Computed values

When a tellurium atom occupying a sulfur lattice site (site 2 of 3) in Nb2PdS6 (C2/m) (1-in-18 replacement) is calculated with rev-vdW-DF2, the near-Fermi-level density of states (DOS, window half-width ≈ 0.4 eV) is 0.195 states/eV per atom.

When a neutral C-on-Si antisite (site 2 of 6) in SnSi6C (P3m1) (32-atom cell) is calculated with r2SCAN (remark: doubtful: the k-mesh, or the interpolation on it, may be too coarse), the near-Fermi-level density of states (DOS, window half-width ≈ 0.4 eV) is 0.150 states/eV per atom.

When Ti substituting for Sc in ScZnGaAl (Pmmm) (1 in 8) is calculated with PBEsol, the near-Fermi-level density of states (DOS, window half-width ≈ 0.4 eV) is 0.318 states/eV per atom.

When neutral silicon on the cobalt site in AlCo2Si (Fm-3m) (supercell of 32 atoms) is calculated with HSE06, the near-Fermi-level density of states (DOS, window half-width ≈ 0.4 eV) is 0.175 states/eV per atom, the spin polarisation near the Fermi level is 8.42 %, the net magnetic moment of the simulation cell (spin only) is 12.05 μ_B and the maximum spin magnetic moment on a single atom is 1.029 μ_B.

When Cl substituting for I (3-fold site) in Rb2NbBr2I4 (C2/m) (1 in 16) is calculated with r2SCAN, the near-Fermi-level density of states (DOS, window half-width ≈ 0.4 eV) is 0.751 states/eV per atom.

We ran vdW-DF-C09 on a tellurium atom occupying a phosphorus lattice site in PW3 (C2) (1-in-8 replacement) and found that its near-Fermi-level density of states (DOS, window half-width ≈ 0.4 eV) is 0.622 states/eV per atom.

We ran r2SCAN on an antimony atom occupying a selenium lattice site in Sc4SeTe5 (C2/m) (1-in-4 replacement) and found that its near-Fermi-level density of states (DOS, window half-width ≈ 0.4 eV) is 0.216 states/eV per atom.

When a phosphorus atom occupying a tellurium lattice site (site 1 of 3) in La2SbTe3 (P4/nmm) (4.17% P doping) is calculated with r2SCAN-L, the near-Fermi-level density of states (DOS, window half-width ≈ 0.4 eV) is 0.203 states/eV per atom.

We ran r2SCAN on Hf2N6YZr3 (P-1) and found that its near-Fermi-level density of states (DOS, window half-width ≈ 0.4 eV) is 0.294 states/eV per atom.

When neutral interstitial nitrogen in Cr7Se8 (C2/m) (supercell of 30 atoms) is calculated with r2SCAN, the near-Fermi-level density of states (DOS, window half-width ≈ 0.4 eV) is 0.429 states/eV per atom, the spin polarisation near the Fermi level is 8.55 %, the net magnetic moment of the simulation cell (spin only) is 7.906 μ_B and the maximum spin magnetic moment on a single atom is 3.552 μ_B.

We ran HSEsol on neutral calcium on the palladium site (5-fold site) in AgCa2Pd3Sb4 (P-4m2) (supercell of 30 atoms) and found that its near-Fermi-level density of states (DOS, window half-width ≈ 0.4 eV) is 0.335 states/eV per atom.

We ran HSEsol on AgCu4Ge3La2 (P-4m2) and found that its near-Fermi-level density of states (DOS, window half-width ≈ 0.4 eV) is 0.305 states/eV per atom.

We ran PBEsol on a neutral silver-site vacancy (site 1 of 5) in Ag5In3 (P3m1) (supercell of 32 atoms) and found that its near-Fermi-level density of states (DOS, window half-width ≈ 0.4 eV) is 0.327 states/eV per atom.

We ran PBEsol on IrCo10Ni3 (P3m1) and found that its near-Fermi-level density of states (DOS, window half-width ≈ 0.4 eV) is 1.069 states/eV per atom, its spin polarisation near the Fermi level is -45.99 %, its shear modulus (VRH average) is 116.5 GPa, its Hill-averaged Young's modulus is 301.9 GPa, its C11 is 422.9 GPa and its C12 is 192.0 GPa.

We ran r2SCAN on a hafnium atom occupying a titanium lattice site (site 1 of 8) in TaTi2 (P21/m) (1-in-32 replacement) and found that its near-Fermi-level density of states (DOS, window half-width ≈ 0.4 eV) is 1.311 states/eV per atom.

When a manganese atom occupying a ruthenium lattice site in rutile O2Ru (1-in-8 replacement) is calculated with PBEsol, the near-Fermi-level density of states (DOS, window half-width ≈ 0.4 eV) is 0.657 states/eV per atom, the spin polarisation near the Fermi level is 3.56 % and the maximum spin magnetic moment on a single atom is 2.199 μ_B.